Calculated properties

compound, symmetry, method, result
La5Fe2Bi, Fmmm, r2SCAN meta-GGA, elastic constant (C44) 29.3 GPa; elastic constant (C55) 23.8 GPa; elastic constant (C66) 22.1 GPa
SrCa2CoF8, P2/m, r2SCAN+U, elastic constant (C44) 27.9 GPa; elastic constant (C55) 14.5 GPa; elastic constant (C66) 54.8 GPa; elastic constant (C15) 14.5 GPa; elastic constant (C25) 6.3 GPa; elastic constant (C35) -1.5 GPa
La3Y2In, P-1, r2SCAN meta-GGA, elastic constant (C11) 60.6 GPa; elastic constant (C12) 26.4 GPa; elastic constant (C13) 19.1 GPa; elastic constant (C22) 64.8 GPa; elastic constant (C23) 26.9 GPa; elastic constant (C33) 58.3 GPa
Y6ZnSe2S3, C2/m, r2SCAN meta-GGA, elastic constant (C44) 68.8 GPa; elastic constant (C55) 68.4 GPa; elastic constant (C66) 50.8 GPa; elastic constant (C15) -21.2 GPa; elastic constant (C25) 21.6 GPa; elastic constant (C35) 0.2 GPa
Ca4PdAg, P4/mcc, r2SCAN meta-GGA, elastic constant (C11) 61.5 GPa; elastic constant (C12) 25.0 GPa; elastic constant (C13) 18.9 GPa; elastic constant (C33) 53.9 GPa; elastic constant (C44) 10.3 GPa; elastic constant (C66) 18.1 GPa
ScCoIr2B2, Cmmm, r2SCAN meta-GGA, elastic constant (C11) 480 GPa; elastic constant (C12) 131 GPa; elastic constant (C13) 187 GPa; elastic constant (C22) 426 GPa; elastic constant (C23) 208 GPa; elastic constant (C33) 410 GPa
MnNi5, Cmmm, r2SCAN meta-GGA, elastic constant (C11) 274 GPa; elastic constant (C12) 158 GPa; elastic constant (C13) 158 GPa; elastic constant (C22) 273 GPa; elastic constant (C23) 157 GPa; elastic constant (C33) 278 GPa
CsH2F3, P212121, r2SCAN meta-GGA, elastic constant (C11) 27.9 GPa; elastic constant (C12) 12.7 GPa; elastic constant (C13) 13.4 GPa; elastic constant (C22) 15.4 GPa; elastic constant (C23) 4.6 GPa; elastic constant (C33) 13.1 GPa